Calculated properties

formula & space group & case & theory & remark & result \\
\hline
Ta$_7$Mo & R$\bar{3}$m, no. 166 & - & r²SCAN & - & unit-cell parameter a 4.631 Å; c-axis lattice parameter 22.86 Å; density ρ 15.99 g/cc; nearest-neighbor distance averaged over all atoms 2.810 Å; shortest interatomic distance 2.796 Å \\
Sr$_2$Ag$_2$PBi & P3m1, no. 156 & (11$\bar{2}$0) slab, 4.6 Å thin film & HSE06 & - & calculated minimum direct energy gap 1.133 eV \\
Ba4As2Se & Fd-3m & - & PET-OMat-S+D3(BJ) (machine-learned potential) & - & atomic volume 45.1 Å3/atom \\
MnAu$_2$Ag & I$\bar{4}$m2, no. 119 & - & PBEsol & - & bulk modulus B$_0$ 145 GPa \\
MoPtNi$_2$ & I$\bar{4}$m2, no. 119 & (100) slab, 7.3 Å thin film & BEEF-vdW & doubtful: it includes the strain energy of another functional's geometry & surface energy per unit area 2.47 J m⁻² \\
RuB & P-6m2 & Sb substituting for Ru, 1 in 18 & SG4 & - & near-Fermi-level density of states (DOS, window half-width ≈ 0.4 eV) 0.299 states/eV per atom \\
IrPd3 & I4/mmm & (100) surface, 5.8 Å film & r²SCAN & - & work function 5.18 eV \\
MnAuZn$_6$ & P4/mmm, no. 123 & Ni dopant on an Au site, 1 in every 4 substituted & PBEsol & - & near-Fermi-level density of states (DOS, window half-width ≈ 0.4 eV) 0.361 states/eV per atom; DOS spin polarization near E$_F$ -18.94 %; total spin moment per cell 12.2 Bohr magnetons; largest local spin magnetic moment μ$_{spin}$ 3.009 Bohr magnetons \\
NaTl$_2$CrCl$_6$ & P$\bar{3}$m1, no. 164 & (10$\bar{1}$0) slab, 6.0 Å thin film & r2SCAN+SOC & - & largest local spin magnetic moment μ$_{spin}$ 2.947 Bohr magnetons; largest single-atom μ$_{orb}$ (magnitude) 0.019 Bohr magnetons \\
ordered Mg$_{0.5}$Zn$_{0.5}$La$_2$ & P4/mmm, no. 123 & Sn dopant on a Mg site, 1 in every 4 substituted & r²SCAN & - & unit-cell parameter a 3.907 Å; c-axis lattice parameter 12.43 Å; ⟨d$_{NN}$⟩ (dopant site, 8-fold coordination) 3.394 Å; per-atom volume change ΔV/V$_0$ 0.092 % \\
IrPdGe2 & Pmn21 & neutral Ge-on-Pd antisite, 32-atom cell & r²SCAN & - & average outward displacement of the defect's nearest neighbors 0.030 Å; maximum displacement of a host atom from its unrelaxed position 0.186 Å \\
Ga$_2$Al$_3$As$_2$Sb$_3$ & R3m, no. 160 & (11$\bar{2}$0) slab, 8.4 Å thin film & HSE12s & - & calculated minimum direct energy gap 1.770 eV \\